Compound; Symmetry; Theory; Mean atomic volume [Å³ per atom]
RbAlCl₄; Pnma; r²SCAN; 30.6
MgBe₄CdAs₄; P-3m1; HSE06; 16.3
SrIn₂As₂; P6₃/mmc; r2SCAN+rVV10; 28.1
Li₆MgPb₂; P3m1; r²SCAN; 19.1
Sc₆ZnGa; P-6m2; r²SCAN; 21.1
Mg₂Cd₂SeS₃; P-4m2; r²SCAN; 24.8
Hg₄SeS₃; Pm; r2SCAN+rVV10; 25.1
Mn₂(CO₃)F₂; C2; r²SCAN; 13.3